Computed values

Formula & System & Theory & Remark & Shortest interfacial Si–Ni bond, adsorbate Si to surface Ni [angstrom] & d$_{min}$(Si_ads-Si_surf) [angstrom] & Shortest interfacial H–Ni bond, adsorbate H to surface Ni [angstrom] & r$_{max}$(Si–H), adsorbate-internal bonds [angstrom] & max. Si-Si bond length (adsorbate) [angstrom] \\
\hline
SiH$_{3}$SiH$_{2}$SiH$_{2}$* on CH$_{2}$CHCH$_{2}$-precovered Ni-terminated δ-Ni$_{2}$Si(100) (cell axes ordered b < a < c, 2.9 CH$_{2}$CHCH$_{2}$ per nm²) & in-plane cell area 1.05 nm² & rev-vdW-DF2 & the layer rearranges into a higher form than its reference, and a lower one may exist; an adsorbate has partly split & 2.19 & 2.42 & 1.55 & 1.77 & 2.82 \\